DFT results

amorphous InGaZnO4 (cooled at 270 K/ps), O atom (of a hydroxyl; neighbours Zn at 2.00 Å (which has 5 O), Ga at 2.05 Å (6 O), In at 2.25 Å (6 O); H at 0.975 Å; 0.97 Å from the defect) at interstitial H (charge -1; as a hydroxyl; nearest metals Zn at 2.5 Å, Ga at 2.8 Å, In at 2.9 Å, Zn at 3.0 Å and Ga at 3.1 Å) by LAK ΔSCF on r2SCAN geometries (remark: a learned potential made the glass; metals trap two of the electrons, and in HSE06 such forms are almost never as stable as charge +1; includes a lasting rearrangement of the glass; without the cell's charged background, about 0.2 eV higher per unit of positive charge) => O 1s core-level shift (CLS) from the mean O binding energy in the pristine film 1.63 eV